Computed values

Crystal; Space group; Case; Functional; Result
NbCo3P2 (niobium cobalt phosphide); P21/m, No. 11; -; r2SCAN+rVV10; "crystal density 7.92 g/cc; formation energy with respect to competing phases 29 meV atom⁻¹; crystal binding energy relative to isolated atoms 5.48 eV per atom; total DOS at the Fermi energy 0.35 per eV per atom"
MgNb2RuSe6 (magnesium niobium ruthenium selenide); P63/mcm, No. 193; -; r2SCAN+rVV10; "crystal density 6.09 g/cc; formation energy with respect to competing phases 176 meV atom⁻¹; crystal binding energy relative to isolated atoms 4.66 eV per atom; total DOS at the Fermi energy 0.31 per eV per atom"
Fe3OF7; P2/m, No. 10; -; r2SCAN+U; "crystal density 3.78 g/cc; formation energy with respect to competing phases 29 meV atom⁻¹"
GaScTe2Se; P63/mmc, No. 194; -; r2SCAN+rVV10; "crystal density 5.19 g/cc; formation energy with respect to competing phases 265 meV atom⁻¹; crystal binding energy relative to isolated atoms 3.82 eV per atom; total DOS at the Fermi energy 0.03 per eV per atom"
Zr-Rh-Ir compound ZrRh4Ir; Cmmm, No. 65; -; DFT (r2SCAN); "crystal density 12.98 g/cc; formation energy with respect to competing phases 41 meV atom⁻¹; crystal binding energy relative to isolated atoms 6.23 eV per atom; total DOS at the Fermi energy 1.03 per eV per atom"
YAlMoN4 (yttrium aluminum molybdenum nitride); I222, No. 23; -; DFT (r2SCAN); "crystal density 4.74 g/cc; crystal binding energy relative to isolated atoms 5.46 eV per atom"
Mn-Co-Zn compound Mn2CoZn; P4/mmm, No. 123; -; DFT (r2SCAN); "crystal density 7.44 g/cc; formation energy with respect to competing phases 53 meV atom⁻¹; crystal binding energy relative to isolated atoms 3.30 eV per atom; total DOS at the Fermi energy 0.56 per eV per atom"
GdZrO4; C2/m; -; r2SCAN+rVV10; "crystal density 6.87 g/cc; formation energy with respect to competing phases 70 meV atom⁻¹; crystal binding energy relative to isolated atoms 7.05 eV per atom"
YMoSbO7; R-3; -; r2SCAN+rVV10; "crystal density 4.72 g/cc; formation energy with respect to competing phases 87 meV atom⁻¹; crystal binding energy relative to isolated atoms 5.68 eV per atom"
ZnBaSb2O5; P4mm, No. 99; -; DFT (r2SCAN); "crystal density 6.04 g/cc; formation energy with respect to competing phases 149 meV atom⁻¹; crystal binding energy relative to isolated atoms 4.29 eV per atom"
YRhSe3 (yttrium rhodium selenide); C2/m, No. 12; non-spin-polarized; r2SCAN+rVV10; "crystal density 6.49 g/cc; crystal binding energy relative to isolated atoms 4.95 eV per atom"
CuGaSi2 (copper gallium silicide); Cmmm, No. 65; -; DFT (r2SCAN); "crystal density 4.61 g/cc; formation energy with respect to competing phases 43 meV atom⁻¹; crystal binding energy relative to isolated atoms 4.03 eV per atom; total DOS at the Fermi energy 0.15 per eV per atom"
Lu-Fe compound LuFe; Cmcm, No. 63; -; DFT (r2SCAN); "crystal density 9.58 g/cc; formation energy with respect to competing phases 116 meV atom⁻¹; crystal binding energy relative to isolated atoms 4.43 eV per atom; total DOS at the Fermi energy 0.76 per eV per atom"
AgAu2NpSe6 (silver gold neptunium selenide); C2/m, No. 12; -; r2SCAN+rVV10; "crystal density 8.53 g/cc; formation energy with respect to competing phases 142 meV atom⁻¹; crystal binding energy relative to isolated atoms 3.62 eV per atom; total DOS at the Fermi energy 0.33 per eV per atom"
perovskite VMnO3; -; -; DFT (r2SCAN); "crystal density 5.21 g/cc; crystal binding energy relative to isolated atoms 5.64 eV per atom; total DOS at the Fermi energy 0.26 per eV per atom"
Sc2SnTe5 (scandium tin telluride); I4/mmm, No. 139; -; r2SCAN+rVV10; "crystal density 6.03 g/cc; formation energy with respect to competing phases 226 meV atom⁻¹; crystal binding energy relative to isolated atoms 3.80 eV per atom; total DOS at the Fermi energy 0.49 per eV per atom"